Simulation summary

Compound; Symmetry; Theory; Remark; E_form [eV/atom]; lab value
FeIn3Rh2; P4/mmm; SCAN; "not the ground state; doubtful: it includes the strain energy of another functional's geometry"; -0.26; -
Fe2Co3Ga; Cmmm; vdW-DF-cx; doubtful: it includes the strain energy of another functional's geometry; -0.13; -
LaLuP2; P4/mmm; DFT (PBEsol); -; -1.48; -
AsLa4SSe2; Fmmm; DFT (PBEsol); -; -1.98; -
LiPS; P2_1/m; r2SCAN+rVV10; doubtful: it relaxed to a cell whose proportions differ from the given one's by over 8%; -0.79; -
Ni2PdRhSi2; P4mm; PET-OMat-S (machine-learned potential); -; -0.68; -
Ag4Pb; C2/m; r2SCAN meta-GGA; -; 0.07; -
Bi2Se4Sr3Te2; R-3m; HSE06+D3(BJ); -; -1.43; -
NbS2; P63/mmc; MACE-MPA-0 (machine-learned potential); doubtful: it includes the strain energy of another functional's geometry; -0.99; NbS2 (phase not stated): formation enthalpy -356 kJ/mol (298.15 K)
ZnS; P3m1; r2SCAN meta-GGA; -; -1.00; ZnS (F-43m): formation enthalpy -205.98 kJ/mol (298 K, more stable of two crystalline forms)
S8SnTaTiV; P2/m; rev-vdW-DF2; -; -0.98; -
AuW2; I4/mmm; TPSS; doubtful: it includes the strain energy of another functional's geometry; 0.42; -